amorphous InGaZnO4, O atom (bonded to 2 In, 1 Ga and 1 Zn; 3.33 Å from the defect) at interstitial H (charge -1; as a hydroxyl; nearest metals Ga at 2.6 Å, Zn at 2.6 Å, Zn at 2.8 Å, In at 2.9 Å and In at 3.1 Å) by HSE06 on r2SCAN geometries (remark: such values missed their lab check; a learned potential made the glass; metals trap two of the electrons, and in HSE06 such forms are almost never as stable as charge +1) → quadrupole coupling C_Q of ¹⁷O 3.37 MHz